DFT results

With rev-vdW-DF2, we obtain for Bi2 S2 Se1 (No. 160) an orientationally averaged effective hole mass (harmonic average) of 0.343 mₑ, a G_VRH of 22.11 GPa, an aggregate Young's modulus Y (VRH) of 54.89 GPa, an elastic stiffness constant C11 of 89.41 GPa and an elastic stiffness constant C12 of 24.96 GPa.
With rVV10, we obtain for PtCl3I (C2/m) (remark: doubtful) an orientationally averaged effective hole mass (harmonic average) of 1.548 mₑ.
Calculations on Au2 Cu1 Te4 V1 (No. 111) with OFR2 yield an orientationally averaged effective hole mass (harmonic average) of 0.308 mₑ.
Calculations on N2 O1 Sc1 Ta1 (No. 46) with WC yield an orientationally averaged effective hole mass (harmonic average) of 0.379 mₑ.